We ran PET-OMat-S (machine-learned potential) on Co8GeSi7 (R3) and found that its isotropic shear modulus μ (Hill approximation) is 108.5 GPa, its E_VRH is 277.5 GPa, its elastic modulus C11 is 355.8 GPa, its elastic modulus C12 is 136.8 GPa, its elastic modulus C13 is 133.3 GPa and its elastic modulus C33 is 359.5 GPa.

We ran Stillinger-Weber (force field) on CdHgSTe (R3m) and found that its isotropic shear modulus μ (Hill approximation) is 20.71 GPa, its E_VRH is 54.72 GPa, its elastic modulus C11 is 79.90 GPa, its elastic modulus C12 is 38.34 GPa, its elastic modulus C13 is 34.34 GPa and its elastic modulus C33 is 85.66 GPa.